Calculations on AlInGa2S6 (space group R3) with GW (G0W0@PBEsol) yield a calculated band gap of 1.96 eV.
With LDA, we obtain for a freestanding sheet of InS (indium monosulfide) (space group P6_3/mmc) (layer count 1) (remark: doubtful: it includes the strain energy of another functional's geometry) a formation energy of -0.58 eV per atom.
Calculations on a neutral copper-on-cobalt antisite defect (Cu_{Co}) in CoCu (space group P-6m2) (36-site supercell) with PBEsol yield a mean outward shift of the defect site's first shell of neighbours of 0.014 Å and a largest shift of a host atom of 0.028 Å.
With HSEsol, we obtain for Zn6As2PBr3 (space group P1) a calculated band gap of 1.06 eV.